Simulation summary

[r2SCAN] CaIn2As2O7 (#155): closest As–O contact distance = 1.79 Å, closest In–O contact distance = 1.96 Å, closest Ca–O contact distance = 2.42 Å
[r2SCAN] BaSr2Ca2 (#127): closest Sr–Ca contact distance = 3.92 Å, Ba–Ba nearest-neighbor distance = 4.39 Å
[r2SCAN+rVV10] K2Y2USe6 (#12): closest U–Se contact distance = 2.84 Å, closest Y–Se contact distance = 2.87 Å, closest K–Se contact distance = 3.29 Å
[r2SCAN] BiSc2TeO8 (#65): closest Te–O contact distance = 1.93 Å, closest Sc–O contact distance = 2.09 Å, closest Bi–O contact distance = 2.14 Å
[r2SCAN] CsRbMgPb (P21/m): closest Mg–Pb contact distance = 2.83 Å, closest Rb–Pb contact distance = 3.96 Å, closest Cs–Rb contact distance = 4.06 Å
[r2SCAN] Y3Mg3Ir2Au (#189): closest Mg–Au contact distance = 2.74 Å, closest Mg–Ir contact distance = 2.80 Å, closest Y–Ir contact distance = 2.99 Å
[r2SCAN] Pa2NiC2 (#139): closest Ni–C contact distance = 1.93 Å, closest Pa–C contact distance = 2.30 Å
[r2SCAN+rVV10] CuC2N3 (#63): closest C–N contact distance = 1.17 Å, closest Cu–N contact distance = 1.79 Å
[r2SCAN] Sr2AlUS6 (#14): closest Al–S contact distance = 2.41 Å, closest U–S contact distance = 2.59 Å, closest Sr–S contact distance = 3.00 Å
[r2SCAN+U] ZnCo2F6 (#162): closest Co–F contact distance = 2.04 Å, closest Zn–F contact distance = 2.05 Å
[r2SCAN] Y6ZnIn2 (#189): closest Y–Zn contact distance = 2.94 Å, closest Y–In contact distance = 3.30 Å
[r2SCAN+U+rVV10] Mg2FeI6 (C2/m): closest Fe–I contact distance = 2.86 Å, closest Mg–I contact distance = 2.91 Å
[r2SCAN+rVV10] TlIBr3 (P-1): closest I–Br contact distance = 2.66 Å, closest Tl–Br contact distance = 3.26 Å
[r2SCAN] Zr2AuZn2 (#127): Zn–Zn nearest-neighbor distance = 2.46 Å, closest Au–Zn contact distance = 2.63 Å, closest Zr–Zn contact distance = 2.76 Å
[r2SCAN] CrAsTe (#29): closest Cr–As contact distance = 2.56 Å, closest As–Te contact distance = 2.62 Å
[r2SCAN+rVV10] MgZnPo2 (#122): closest Zn–Po contact distance = 2.73 Å, closest Mg–Po contact distance = 2.87 Å
[r2SCAN+rVV10] RuPtSb6 (C2/m): closest Ru–Sb contact distance = 2.60 Å, closest Pt–Sb contact distance = 2.66 Å
[r2SCAN+U] Cd(VO)2(PO4)2 (#43): closest P–O contact distance = 1.53 Å, closest V–O contact distance = 1.63 Å, closest Cd–O contact distance = 2.31 Å
[r2SCAN+U] K2MnCl6 (#225): closest Mn–Cl contact distance = 2.29 Å, closest K–Cl contact distance = 3.44 Å
[r2SCAN+rVV10] Cs3LiU2Te6 (#12): closest U–Te contact distance = 3.07 Å, closest Li–Te contact distance = 3.14 Å, closest Cs–Te contact distance = 3.76 Å
[r2SCAN] Ta2Ni9Sn (#123): closest Ta–Ni contact distance = 2.50 Å, Ni–Ni nearest-neighbor distance = 2.54 Å, closest Ni–Sn contact distance = 2.59 Å
[r2SCAN+U+rVV10] K2NiBr5 (#123): closest Ni–Br contact distance = 2.46 Å, closest K–Br contact distance = 3.48 Å
[r2SCAN] olivine-type NaGdGeO4: closest Ge–O contact distance = 1.73 Å, closest Gd–O contact distance = 2.25 Å, closest Na–O contact distance = 2.40 Å
[r2SCAN] NbMo15 (#221): Mo–Mo nearest-neighbor distance = 2.72 Å, closest Nb–Mo contact distance = 2.75 Å